Calculated properties

With AM05, we obtain for NaCdBi (F-43m) a computed energy band gap of 0.00 eV.

With HSE06, we obtain for Mo₆RuAlC₄ (No. 187) (on the lattice of Ti6RuAlC4) a computed energy band gap of 0.00 eV.

Calculations on kotulskite (PdTe) (P63/mmc) (-0.75% uniaxial strain along [0001]) with HISS yield a computed energy band gap of 0.00 eV. In the lab, unstrained PdTe (NiAs type, P63/mmc) shows a band gap of 0 eV (a metal, no gap).

Calculations on Si2CN4 (Aea2) (+1% biaxial strain in the (001) plane) with SCAN0 yield a computed energy band gap of 6.87 eV.

With HISS, we obtain for MgHg₃S₂Te₂ (No. 160) a computed energy band gap of 0.23 eV.

Calculations on 3C-SiC (+3% biaxial strain in the (111) plane) with WC yield a computed energy band gap of 1.08 eV. When unstrained SiC (β, sphalerite, F-43m) is measured, the band gap is 2.3 eV (298 K).

Calculations on ScAg₃As₂O₈ (No. 12) (+3% uniaxial strain along [010], other dimensions held) with B3PW91 yield a computed energy band gap of 2.94 eV.

Calculations on LiYSSe (No. 160) with GW (G₀W₀@r2SCAN) yield a computed energy band gap of 3.15 eV.

Calculations on HfZrNbTe₆ (No. 156) (+1.6% biaxial strain in the (0001) plane, other dimensions held) with HSE06 yield a computed energy band gap of 0.00 eV.

With HSE06, we obtain for Cd₃Zn₂Se₂S₂Te (No. 44) a computed energy band gap of 1.37 eV.

With SCAN, we obtain for V₄FeW₃ (No. 229) a computed energy band gap of 0.00 eV.

With HSE06, we obtain for ZnTi₂Mo (No. 123) a computed energy band gap of 0.00 eV.

With HSE06, we obtain for ordered In₀.₂₅Al₀.₇₅P (No. 160) a computed energy band gap of 1.87 eV.

With PBEsol, we obtain for ordered Mg₀.₇₅Cd₀.₂₅O (No. 65) a computed energy band gap of 2.31 eV.

With r2SCAN+D3(BJ)+SOC, we obtain for Cd₂OS (No. 156) (at 2 GPa) a computed energy band gap of 0.00 eV.

With optB88-vdW, we obtain for MgZrIrIn (F-43m) (-1.5% biaxial strain in the (001) plane) a computed energy band gap of 0.61 eV.

Calculations on InClBr2 (Cm) with HSE06+D3 yield a computed energy band gap of 4.00 eV.

Calculations on LaFe2Si2 (I4/mmm) with PBEsol yield a computed energy band gap of 0.00 eV.

With HSE06, we obtain for ZnTl2Se4 (I-4) a computed energy band gap of 1.03 eV.

Calculations on MoN₂ (No. 194) (+0.8% uniaxial strain along [1-100]) with HSE06 yield a computed energy band gap of 1.55 eV.

With HSE06, we obtain for ordered Ga₀.₂₅Al₀.₇₅P (No. 156) a computed energy band gap of 2.47 eV.

Calculations on Mg₃SSeTe (No. 8) with HSE06 yield a computed energy band gap of 2.85 eV.

Calculations on VNO2F6 (Cmmm) (at 3 GPa) with HSE06+D3(BJ) yield a computed energy band gap of 5.18 eV.

With HSE06, we obtain for Sc₅YN₆ (No. 10) a computed energy band gap of 0.92 eV.

With HSE06, we obtain for Fr₂Rb₃KH₆ (No. 8) a computed energy band gap of 3.30 eV.

With r2SCAN+SOC, we obtain for NbWSi (No. 69) a computed energy band gap of 0.00 eV.

Calculations on BeTe (No. 216) (+4.5% shear strain between [110] and [001]) with HSE06 yield a computed energy band gap of 2.47 eV. Experiment gives unstrained BeTe (F-43m) a band gap of 2.8 eV (indirect).

With r2SCAN, we obtain for K₅LiO₂Po (No. 123) a computed energy band gap of 1.27 eV.

With vdW-DF3-opt1, we obtain for TaRh₂Al (No. 123) a computed energy band gap of 0.00 eV.

Calculations on In2Al4AsSb5 (P3m1) with HSE06 yield a computed energy band gap of 0.46 eV.

Calculations on TiIr₂Ga (No. 123) with HSE06 yield a computed energy band gap of 0.00 eV.

With M05, we obtain for AtCl₃ (No. 36) a computed energy band gap of 3.29 eV.